Simulation summary

Calculations on an O(i) center in A-type La2O3 (net spin 1 μB at charge -1 and 0 μB at charge -2) with r²SCAN (remark: one charge is never the lowest (negative U); from an extrapolated curve; such barriers missed their lab check, and real ones can be far lower) yield a Marcus barrier height for electron trapping at the defect with charge -1 of 1.09 eV. Calculations on Ag on In's site in bixbyite In2O3 (Ia-3) (on the In site with 6 O neighbours at a mean 2.18 Å, net spin 1 μB at charge +1 and 0 μB at charge 0, in a metastable form at charge 0) with HSE (remark: a lower electronic state was found; the host also self-traps holes; such barriers missed their lab check, and real ones can be far lower) yield a Marcus barrier height for hole trapping at the defect with charge 0 of 0.01 eV. Calculations on the (H(i) + Si(Hf)) complex in baddeleyite-type HfO2 (net spin 0 μB at charge +1 and 1 μB at charge 0) with HISS (remark: one charge is never the lowest (negative U); one vibration describes it poorly; other motions may carry the capture; the host also self-traps holes; from an extrapolated curve; such barriers missed their lab check, and real ones can be far lower) yield a Marcus barrier height for hole trapping at the defect with charge 0 of 0.42 eV. With HISS, we obtain for a vacancy of O next to a vacancy of Zr in HfZrO4 (Pc) (on the O site with 2 Hf + 2 Zr neighbours at a mean 2.19 Å, net spin 0 μB at charge +2 and 1 μB at charge +1, in a metastable form at charge +1) (remark: a lower electronic state was found; one vibration describes it poorly; the host also self-traps holes; from an extrapolated curve; such barriers missed their lab check, and real ones can be far lower) a Marcus barrier height for hole trapping at the defect with charge +1 of 0.29 eV. With HISS, we obtain for Au on Zn's site in zinc-blende ZnS (F-43m) (net spin 1 μB at charge 0 and 0 μB at charge -1) (remark: such barriers missed their lab check, and real ones can be far lower) a Marcus barrier height for hole trapping at the defect with charge -1 of 0.54 eV. Calculations on interstitial Ta in wurtzite GaN (P63mc) (net spin 0 μB at charge +3 and 1 μB at charge +2) with HISS (remark: the same atoms are lower as another defect; other motions may carry the capture; such barriers missed their lab check, and real ones can be far lower) yield a Marcus barrier height for hole trapping at the defect with charge +2 of 1.18 eV. With DD-r²SCAN, we obtain for a N(O) center in cubic Sc2O3 (net spin 2 μB at charge +3 and 1 μB at charge +2) (remark: one charge is never the lowest (negative U); such barriers missed their lab check, and real ones can be far lower) a Marcus barrier height for electron trapping at the defect with charge +3 of 2.35 eV and a Marcus barrier height for hole trapping at the defect with charge +2 of 0.01 eV. Calculations on the (Mn(i) + Ga(Si)) complex in diamond cubic Si (Fd-3m, no. 227) (net spin 5 μB at charge +1 and 4 μB at charge 0) with r²SCAN (remark: the carrier changes its orbital on the way; such barriers missed their lab check, and real ones can be far lower) yield a Marcus barrier height for electron trapping at the defect with charge +1 of 0.23 eV, a classical hole capture barrier at charge 0 from the configuration coordinate diagram of 0.54 eV and a Marcus barrier height for hole trapping at the defect with charge 0 of 0.65 eV. Calculations on the (V(Si) + Mg(Si)) complex in 4H-SiC (P63mc, no. 186) (on the quasi-cubic site of Si and the quasi-cubic site of Si, net spin 0 μB at charge 0 and 1 μB at charge -1, in a metastable form at charge -1) with r²SCAN (remark: the same atoms are lower as another defect; the spin is unsure; may be a broken-symmetry spin state; other motions may carry the capture; such barriers missed their lab check, and real ones can be far lower) yield a Marcus barrier height for electron trapping at the defect with charge 0 of 0.79 eV. With HSE, we obtain for C on O's site next to interstitial H in alpha-Al2O3 (R-3c) (net spin 0 μB at charge +3 and 1 μB at charge +2, in a metastable form at charge +2) (remark: it has rearranged away from the named sites; one charge is never the lowest (negative U); the carrier changes its orbital on the way; one vibration describes it poorly; such barriers missed their lab check, and real ones can be far lower) a Marcus barrier height for electron trapping at the defect with charge +3 of 0.21 eV, a classical hole capture barrier at charge +2 from the configuration coordinate diagram of 0.02 eV and a Marcus barrier height for hole trapping at the defect with charge +2 of 0.04 eV. Calculations on a Na(Ga) center in beta-Ga2O3 (C2/m, no. 12) (on the Ga site with 6 O neighbours at a mean 2.00 Å, net spin 1 μB at charge +1 and 0 μB at charge 0) with r²SCAN (remark: the spin is unsure; from an extrapolated curve; such barriers missed their lab check, and real ones can be far lower) yield a Marcus barrier height for electron trapping at the defect with charge +1 of 2.28 eV. Calculations on N on As's site next to interstitial H in zinc-blende GaAs (F-43m) (net spin 1 μB at charge 0 and 0 μB at charge -1, in a metastable form at charge 0) with HSE (remark: one vibration describes it poorly; from an extrapolated curve; such barriers missed their lab check, and real ones can be far lower) yield a Marcus barrier height for electron trapping at the defect with charge 0 of 0.01 eV, a classical hole capture barrier at charge -1 from the configuration coordinate diagram of 0.01 eV and a Marcus barrier height for hole trapping at the defect with charge -1 of 0.00 eV. With HSE, we obtain for the (P(Si) + P(Si)) complex in beta-Si3N4 (P63/m, no. 176) (net spin 0 μB at charge +2 and 1 μB at charge +1) (remark: one charge is never the lowest (negative U); the pair isn't bound at some charges; other motions may carry the capture; such barriers missed their lab check, and real ones can be far lower) a Marcus barrier height for electron trapping at the defect with charge +2 of 0.07 eV. With HSE, we obtain for a C(i) center in monoclinic ZrO2 (net spin 1 μB at charge -3 and 0 μB at charge -4, in a metastable form at charge -3) (remark: one charge is never the lowest (negative U); the same atoms are lower as another defect; the host also self-traps holes; such barriers missed their lab check, and real ones can be far lower) a Marcus barrier height for hole trapping at the defect with charge -4 of 0.86 eV. Calculations on the (Na(i) + Ge(Si)) complex in low quartz (SiO2) (net spin 0 μB at charge +1 and 1 μB at charge 0, in a metastable form at charge +1) with HISS (remark: one charge is never the lowest (negative U); one vibration describes it poorly; the carrier changes its orbital on the way; from an extrapolated curve; such barriers missed their lab check, and real ones can be far lower) yield a Marcus barrier height for electron trapping at the defect with charge +1 of 0.08 eV and a Marcus barrier height for hole trapping at the defect with charge 0 of 0.80 eV. Calculations on the (V(Ge) + V(Ge)) complex in zinc-blende SiGe (an ordered alloy, net spin 1 μB at charge -1 and 0 μB at charge -2) with HISS (remark: the same atoms are lower as another defect; such barriers missed their lab check, and real ones can be far lower) yield a Marcus barrier height for electron trapping at the defect with charge -1 of 0.05 eV. With r²SCAN, we obtain for a N(O) center in anatase TiO2 (I41/amd, no. 141) (net spin 2 μB at charge +3 and 1 μB at charge +2, in a metastable form at charge +2) (remark: one charge is never the lowest (negative U); the host also self-traps holes; such barriers missed their lab check, and real ones can be far lower) a Marcus barrier height for hole trapping at the defect with charge +2 of 0.01 eV. Calculations on a V(As) center in B3 AlAs (net spin 1 μB at charge +2 and 0 μB at charge +1) with HSE (remark: one charge is never the lowest (negative U); from an extrapolated curve; such barriers missed their lab check, and real ones can be far lower) yield a Marcus barrier height for hole trapping at the defect with charge +1 of 0.09 eV.